Calculated properties

Formula  Space group  Case  Method  Remark  Result  measured
C15 Cr2Ti  -  Na-for-Ti substitution, 1 in 8  r2SCAN+SOC  -  substitutional energy 5.08 eV  -
orthorhombic BiMoO4  No. 30  -  v2-sregTM  doubtful: the average over energy may be far from the value at the Fermi level itself, and can even change the other way  density of states N(E) averaged over approximately EF ± 0.4 eV 0.200 states/eV per atom  -
CaRuFeSi2  I-4m2  Ni substituting for Fe, 1 in 5  r²SCAN  -  lattice parameter along the a axis 3.968 Å; c 10.28 Å; average bond length at the dopant site (4 nearest neighbors) 2.321 Å; change in cell volume per atom 0.748 %  -
Y3AlO6  R-3  neutral Al vacancy (site 1 of 2), 40-atom cell  r2SCAN+D3(BJ)-ATM  -  computed largest energy gap near the Fermi level 5.302 eV; computed electronic gap between occupied and empty levels 0.000 eV  -
ZnAlPS  R3m  (11-20) surface, 5.7 Å film  HSE  -  IP 6.14 eV  -
orthorhombic Hg4MgSeTe4  No. 44  neutral Te vacancy (site 3 of 4), 30-atom cell, from the pure elements  r²SCAN  -  formation enthalpy 1.81 eV  -
monoclinic AlAs8Ga3In6P2  No. 5  -  GGA-PBEsol  -  E_form -0.24 eV/atom  -
monoclinic AsSSe6Sn3Ti  No. 8  far pair  LDA  doubtful: it includes the strain energy of another functional's geometry  pair interaction energy E_int (negative values indicate attraction) -0.138 eV  -
orthorhombic Al3Pd5  No. 55  Li-for-Al substitution (8-fold site), 1 in 12  r2SCAN+rVV10  -  density of states N(E) averaged over approximately EF ± 0.4 eV 0.281 states/eV per atom  -
monoclinic Li2H8AsPC2O6  No. 4  -  r2SCAN+rVV10  -  energy of mixing ΔE_mix (reference states: LiH4PCO3 and LiH4AsCO3, both in space group P21/c) 0.733 meV/atom  -
TlCdAsBr6  P312  neutral Br interstitial, 27-atom cell, from the pure elements  BLYP  doubtful: it includes the strain energy of another functional's geometry  formation enthalpy 1.58 eV  -
Sc4WRu5  P4/mmm  neutral W-on-Ru antisite (site 1 of 3), 40-atom cell, from the pure elements  r2SCAN-L  doubtful: it includes the strain energy of another functional's geometry  formation enthalpy 3.00 eV  -
monoclinic Sc2SnZn2  No. 12  -  r²SCAN  -  lattice parameter along the a axis 4.285 Å; b-axis length 13.52 Å; c 3.312 Å; crystallographic density Dx 5.876 g/cc; average distance from each atom to its closest neighbor 2.686 Å; mean nearest-neighbour (NN) distance of tin for a coordination number of 2 2.759 Å  -
monoclinic Br2I2In2Sn  No. 12  -  r²SCAN  -  computed energy gap 1.61 eV  -
BaHfS3  Pnma  (001) surface, 3.5 Å film  HSE  -  electron affinity (EA) 3.73 eV  -
monoclinic Se5Te3VW3  No. 6  -  r2SCAN+D3(BJ)  -  cell volume per atom 22.4 A^3/atom  -
beta-Ga2Se3  -  P-for-Ga substitution (site 2 of 2), 1 in 12  r2SCANh  -  computed largest energy gap near the Fermi level 1.959 eV; computed electronic gap between occupied and empty levels 1.959 eV  undoped Ga2Se3 (β, Cc): band gap = 1.98 eV (300 K, indirect, optical absorption)
tetragonal Al4NiRu3  No. 139  neutral Al vacancy, 32-atom cell, from the pure elements  HSE  doubtful: it includes the strain energy of another functional's geometry  formation enthalpy 5.13 eV  -
(100) orthorhombic Ag4AlAu surface  No. 65  7.8 Å film  WC  -  density of states N(E) averaged over approximately EF ± 0.2 eV 0.368 states/eV per atom  -
beta-Mn-type Al2CMo3  -  O-for-C substitution, 1 in 4  r²SCAN  -  lattice parameter along the a axis 6.854 Å; average bond length at the dopant site (6 nearest neighbors) 2.192 Å; change in cell volume per atom 0.069 %  -
rhombohedral GaInN4Sc2  No. 160  neutral N vacancy (next to 6 Sc), 32-atom cell, from the pure elements  r2SCAN+D3(BJ)-ATM  -  formation enthalpy 4.90 eV  -
(100) tetragonal Al2SrZn2 surface  No. 139  6.3 Å film  TM  doubtful: it includes the strain energy of another functional's geometry  specific surface energy 1.22 J/m²  -
CuAlI4  I-4  Si substituting for Al, 1 in 5  HSE  -  substitutional energy 2.95 eV  -
Hf2S3Se  -  neutral Se vacancy (site 2 of 2) in a sheet, 36-atom cell, from the pure elements  HSE  doubtful: it includes the strain energy of another functional's geometry  formation enthalpy 3.72 eV  -
(100) tetragonal Pd2Zn5 surface  No. 127  4.4 Å film  GGA-PBEsol  -  specific surface energy 1.30 J/m²  -
(110) tetragonal HfMoNb2 surface  No. 123  9.1 Å film  r2SCAN+SOC  -  density of states N(E) averaged over approximately EF ± 0.2 eV 0.898 states/eV per atom  -
Hf2TaGe6  C222  (001) surface, 6.9 Å film  r²SCAN  doubtful  density of states N(E) averaged over approximately EF ± 0.2 eV 0.589 states/eV per atom  -
trigonal Cl6CoLiRb2  No. 164  -  GGA-PBEsol  -  stiffness matrix element C33 33.26 GPa; stiffness matrix element C44 2.72 GPa; νH 0.282; longitudinal acoustic velocity (polycrystalline average) 2.702 km/s; polycrystalline shear wave velocity 1.490 km/s; θD from elastic constants 171.2 K  -
(010) orthorhombic AlGa2Mg3 surface  No. 72  7.1 Å film  TASK  -  workfunction 2.99 eV  -
cubic Mg6O8Zr  No. 225  S-for-O substitution (5-fold site), 1 in 32  DD-r2SCANH  -  computed largest energy gap near the Fermi level 6.743 eV; computed electronic gap between occupied and empty levels 6.743 eV  -
EuB3O6  C2/c  neutral B vacancy (4-fold site), 40-atom cell  HSE03  -  total magnetic moment per cell 21 μ_B; largest on-site spin moment 5.990 μ_B  -
trigonal Cu9NiPt2  No. 164  Fe-for-Pt substitution, 1 in 6  MACE-MPA-0 (machine-learned potential)  -  substitutional energy 1.19 eV  -